Computed values

Task: estimate the r2SCAN+D3(BJ) result for an atomically thin sheet of SnCdSe2.
Answer: hole mass (harmonic mean over directions) 0.671 m_e

Task: estimate the PBE+D3(BJ) result for MgSnO2 (P4mm) (at 4 GPa).
Answer: hole mass (harmonic mean over directions) 0.835 m_e

Task: estimate the PBEsol+D3(BJ) result for MgZn2O3 (P3m1) (remark: doubtful).
Answer: hole mass (harmonic mean over directions) 0.597 m_e

Task: estimate the LDA result for InY3Al2N6 (P3m1, No. 156).
Answer: hole mass (harmonic mean over directions) 0.487 m_e

Q: What does PBEsol give for Ba2AlTaO6 (P4/mmm) (-1% biaxial strain in the (100) plane) (remark: doubtful)?
A: The hole mass (harmonic mean over directions) is 1.371 m_e.

Q: What does GFN1-xTB (tight binding) give for ordered Si2.5Ge0.5N4 (Pm, No. 6) ((001)-plane biaxial strain: +1.5%)?
A: The hole mass (harmonic mean over directions) is 1.816 m_e, the energy relative to the unstrained cell is 5.110 meV/atom and the mean in-plane stress, positive in tension is 4.661 GPa.

Q: What does LDA give for Rb2PbGeO4 (C2, No. 5) (using the Cs2PbGeO4 cell parameters) (remark: doubtful)?
A: The hole mass (harmonic mean over directions) is 5.046 m_e.

Q: What does GLLB-SC give for α-quartz SiO2 (P3221) (+3% uniaxial strain along [0001], other dimensions held) (remark: doubtful)?
A: The hole mass (harmonic mean over directions) is 4.534 m_e.

Task: estimate the SCAN result for Pb3Ti2SnO9 (Cm).
Answer: hole mass (harmonic mean over directions) 0.661 m_e

Task: estimate the PBE result for ordered AlP0.5As0.5 (R3m, No. 160).
Answer: hole mass (harmonic mean over directions) 0.277 m_e

Q: What does GFN1-xTB (tight binding) give for h-BN (P63/mmc) (-0.8% uniaxial strain along [11-20]) (remark: doubtful)?
A: The hole mass (harmonic mean over directions) is 1.244 m_e.

Q: What does PBE give for ordered Mg0.75Zn0.25Te (P-43m, No. 215) ((111)-plane biaxial strain: +1%)?
A: The hole mass (harmonic mean over directions) is 0.347 m_e, the energy relative to the unstrained cell is 1.364 meV/atom and the mean in-plane stress, positive in tension is 0.665 GPa.

Q: What does PBEsol+D3(BJ) give for CaCdS2O8 (Amm2, No. 38) (remark: doubtful)?
A: The hole mass (harmonic mean over directions) is 2.774 m_e.

Task: estimate the r2SCAN result for ordered Zr0.5Hf0.5O2 (P2_1/c, No. 14) (using the ZrTiO4 cell parameters).
Answer: hole mass (harmonic mean over directions) 2.707 m_e

Q: What does PBE give for Cd3SSe2 (I-4m2, No. 119)?
A: The hole mass (harmonic mean over directions) is 0.204 m_e.

Q: What does PBE+D3 give for ordered Sn1.5Ge1.5N4 (R3, No. 146) (remark: doubtful)?
A: The hole mass (harmonic mean over directions) is 1.666 m_e.

Task: estimate the vdW-DF-cx result for hexagonal molybdenum ditelluride (uniaxially strained by +2.4% along [1-100]).
Answer: hole mass (harmonic mean over directions) 1.224 m_e, energy relative to the unstrained cell 5.429 meV/atom and uniaxial stress, positive in tension 2.751 GPa

Task: estimate the PBE result for anhydrous zinc sulfate (F-43m, No. 216) (at a pressure of 1.5 GPa) (remark: doubtful).
Answer: hole mass (harmonic mean over directions) 6.037 m_e

Task: estimate the PBEsol result for 24R-zinc(II) sulfide (uniaxially strained by -1% along [0001]).
Answer: hole mass (harmonic mean over directions) 0.389 m_e, energy relative to the unstrained cell 0.807 meV/atom and uniaxial stress, positive in tension -1.186 GPa
In experiments on unstrained ZnS (phase not stated), the hole mass is 0.58 m_e (300 K, zincblende and wurtzite not distinguished).

Q: What does PBE+D3(BJ) give for antimony(III) sulfide (C2/m, No. 12) (at a pressure of 2 GPa)?
A: The hole mass (harmonic mean over directions) is 0.492 m_e.

Q: What does PBE give for ordered Al0.75Ga0.25P (P-43m, No. 215) ((111)-plane biaxial strain: +1.6%)?
A: The hole mass (harmonic mean over directions) is 0.309 m_e, the energy relative to the unstrained cell is 5.783 meV/atom and the mean in-plane stress, positive in tension is 2.790 GPa.

Task: estimate the PBE result for Na6LiCuS4 (C2/m, No. 12) (remark: doubtful).
Answer: hole mass (harmonic mean over directions) 2.442 m_e

Q: What does PBE give for ordered MgGe0.5Si0.5O3 (R3, No. 146)?
A: The hole mass (harmonic mean over directions) is 2.186 m_e.

Task: estimate the PBEsol result for Tl3AsO3 (R3m, No. 160) (remark: doubtful).
Answer: hole mass (harmonic mean over directions) 1.042 m_e

Q: What does MS2 give for GeSi5C5Sn (R3) (-2% biaxial strain in the (0001) plane)?
A: The hole mass (harmonic mean over directions) is 0.613 m_e, the energy relative to the unstrained cell is 16.19 meV/atom and the mean in-plane stress, positive in tension is -10.30 GPa.

Q: What does r2SCAN give for MgZn3O4 (P3m1) (+1.6% biaxial strain in the (0001) plane)?
A: The hole mass (harmonic mean over directions) is 0.754 m_e, the energy relative to the unstrained cell is 4.039 meV/atom and the mean in-plane stress, positive in tension is 3.273 GPa.

Q: What does rev-vdW-DF2 give for CdTiCl6 (R-3m, No. 166)?
A: The hole mass (harmonic mean over directions) is 3.436 m_e.

Task: estimate the PBEsol result for pyrite-type MgTe2 (Pa-3).
Answer: hole mass (harmonic mean over directions) 0.596 m_e

Q: What does PBE give for Ge2ZrSiO6 (Amm2)?
A: The hole mass (harmonic mean over directions) is 0.968 m_e.

Q: What does PBEsol give for BaCdF4 (R-3m, No. 166) (remark: doubtful)?
A: The hole mass (harmonic mean over directions) is 5.234 m_e.

Q: What does PBEsol give for stephanite (Ag5SbS4) (remark: doubtful)?
A: The hole mass (harmonic mean over directions) is 1.653 m_e.

Task: estimate the PBE result for α-sodium disulfide (-3% axial strain along [1-100] at fixed cross-section).
Answer: hole mass (harmonic mean over directions) 1.038 m_e, energy relative to the unstrained cell 3.913 meV/atom and uniaxial stress, positive in tension -1.603 GPa